Computed values

C16H16I2O14Zn2 (C2), electrons | HSE06+SOC (remark: The electrons are so heavy that they may hop rather than move in bands, which the calculation assumes) | Seebeck coefficient at 300 K (doping 1e+18 per cm³): -717 μV/K | Seebeck coefficient at 300 K (doping 1e+19 per cm³): -518 μV/K | Seebeck coefficient at 300 K (doping 1e+20 per cm³): -318 μV/K | Seebeck coefficient at 300 K (doping 1e+21 per cm³): -97 μV/K
monoclinic ZnWO<sub>4</sub>, electron carriers | r2SCAN+SOC | Seebeck coefficient at 300 K (doping 1e+18 per cm³): -555 μV/K | Seebeck coefficient at 300 K (doping 1e+19 per cm³): -358 μV/K | Seebeck coefficient at 300 K (doping 1e+20 per cm³): -176 μV/K | Seebeck coefficient at 300 K (doping 1e+21 per cm³): -61 μV/K
triclinic Sb<sub>16</sub>Se<sub>21</sub>S<sub>3</sub> (#2), valence-band holes | r2SCAN+SOC (remark: The undoped crystal's own electrons and holes change the coefficient by 10 μV/K or more up to 10¹⁸ per cm³ at 900 K, and the second set's often at heavier doping and lower temperature too. Those values hang on the gap, and on giving electrons and holes the same relaxation time. r2SCAN usually makes a gap too narrow) | Seebeck coefficient at 300 K (doping 1e+18 per cm³): 590 μV/K | Seebeck coefficient at 300 K (doping 1e+19 per cm³): 392 μV/K | Seebeck coefficient at 300 K (doping 1e+20 per cm³): 194 μV/K | Seebeck coefficient at 300 K (doping 1e+21 per cm³): 8 μV/K
α-AlPO<sub>4</sub>, electron carriers | r2SCAN+SOC | Seebeck coefficient at 300 K (doping 1e+18 per cm³): -406 μV/K | Seebeck coefficient at 300 K (doping 1e+19 per cm³): -215 μV/K | Seebeck coefficient at 300 K (doping 1e+20 per cm³): -70 μV/K
orthorhombic Ba<sub>2</sub>WO<sub>5</sub> (#62), electron carriers | r2SCAN+SOC | Seebeck coefficient at 300 K (doping 1e+18 per cm³): -675 μV/K | Seebeck coefficient at 300 K (doping 1e+19 per cm³): -476 μV/K | Seebeck coefficient at 300 K (doping 1e+20 per cm³): -278 μV/K | Seebeck coefficient at 300 K (doping 1e+21 per cm³): -82 μV/K
Ca3GeN3 (R-3), electrons | HSE06+SOC | Seebeck coefficient at 300 K (doping 1e+18 per cm³): -467 μV/K | Seebeck coefficient at 300 K (doping 1e+19 per cm³): -272 μV/K | Seebeck coefficient at 300 K (doping 1e+20 per cm³): -104 μV/K | Seebeck coefficient at 300 K (doping 1e+21 per cm³): -22 μV/K
proustite (Ag<sub>3</sub>AsS<sub>3</sub>), electron carriers | r2SCAN+SOC | Seebeck coefficient at 300 K (doping 1e+18 per cm³): -524 μV/K | Seebeck coefficient at 300 K (doping 1e+19 per cm³): -329 μV/K | Seebeck coefficient at 300 K (doping 1e+20 per cm³): -161 μV/K | Seebeck coefficient at 300 K (doping 1e+21 per cm³): -57 μV/K
orthorhombic CsCuZrSe<sub>3</sub> (#63), valence-band holes | HSE06+SOC | Seebeck coefficient at 300 K (doping 1e+18 per cm³): 440 μV/K | Seebeck coefficient at 300 K (doping 1e+19 per cm³): 249 μV/K | Seebeck coefficient at 300 K (doping 1e+20 per cm³): 91 μV/K | Seebeck coefficient at 300 K (doping 1e+21 per cm³): 27 μV/K